DFT results

When Pt$_{4}$Zr$_{3}$ [No. 148] is calculated with r2SCAN, the mean atomic volume is 18.2 A^3/atom. When SrBCBr [No. 64] is calculated with r2SCAN, the mean atomic volume is 18.7 A^3/atom. We ran r2SCAN on CoNbB [No. 189] and found that its mean atomic volume is 11.0 A^3/atom. When RhMoGe [No. 189] is calculated with r2SCAN, the mean atomic volume is 14.9 A^3/atom. We ran r2SCAN on PdIr$_{4}$Ta$_{5}$ [No. 123] and found that its mean atomic volume is 15.9 A^3/atom. We ran r2SCAN on CuK$_{4}$F$_{6}$ [No. 139] and found that its mean atomic volume is 16.8 A^3/atom. When γ-ZrCuLi$_{2}$O$_{4}$ is calculated with r2SCAN, the mean atomic volume is 10.0 A^3/atom. When Ga$_{2}$Nb [No. 63] is calculated with r2SCAN, the mean atomic volume is 16.2 A^3/atom. When pyroxene MnNaGe$_{2}$O$_{6}$ is calculated with r2SCAN, the mean atomic volume is 11.6 A^3/atom. When Fe$_{3}$Sr$_{2}$Ba$_{2}$O$_{8}$ [No. 139] is calculated with r2SCAN, the mean atomic volume is 14.5 A^3/atom. We ran r2SCAN+rVV10 on Al$_{2}$Te$_{5}$ [No. 12] and found that its mean atomic volume is 32.5 A^3/atom. We ran r2SCAN+rVV10 on AcLuS$_{3}$ [No. 63] and found that its mean atomic volume is 24.5 A^3/atom.